## rutile-phase TiO2 doped substitutionally with 1 Nd in place of Ti and interstitially with 1 H per 8 formula units, lowest-energy arrangement identified, zero stress, space group P1, ideal rutile cell setting with a ≤ b
r2SCAN+rVV10 results
remark: not checked against measurements; the rutile cell is partly reconstructed; undoped rutile TiO2 comes out much too soft; includes local shifts around the defects
mean Ti polar displacement ⟨u_a⟩: 0.093 Å
mean Ti polar displacement along the b axis: 0.079 Å
mean Ti polar displacement ⟨u_c⟩: 0.007 Å

## rutile-phase TiO2 doped substitutionally with 1 Al in place of Ti and interstitially with 1 H per 8 formula units, 0% biaxially strained (110) film, most favorable arrangement found, P1 structure, a ≤ b in the ideal rutile setting
DFT-PBEsol results
remark: not checked against measurements; undoped rutile TiO2 comes out much too soft; includes local shifts around the defects
mean Ti polar displacement ⟨u_a⟩: 0.046 Å
mean Ti polar displacement along the b axis: 0.004 Å
mean Ti polar displacement ⟨u_c⟩: 0.053 Å

## rutile TiO2/SnO2 (100) superlattice, 1 and 1 cation planes in turn, stress-free, space group Cmm2, the ideal rutile cell's axes
r2SCAN+rVV10 results
remark: not checked against measurements; undoped rutile TiO2 comes out much too soft
mean Ti polar displacement ⟨u_a⟩: 0.000 Å
mean Ti polar displacement along the b axis: 0.000 Å
mean Ti polar displacement ⟨u_c⟩: 0.113 Å

## Er-doped rutile TiO2 with 2 Er replacing Ti and 1 O vacancy per 16 formula units, lowest-energy arrangement identified, zero stress, space group P1, ideal rutile cell setting with a ≤ b
r2SCAN+rVV10 results
remark: not checked against measurements; the rutile cell can't hold a distortion that may lower it; undoped rutile TiO2 comes out much too soft; includes local shifts around the defects
mean Ti polar displacement ⟨u_a⟩: 0.048 Å
mean Ti polar displacement along the b axis: 0.042 Å
mean Ti polar displacement ⟨u_c⟩: 0.025 Å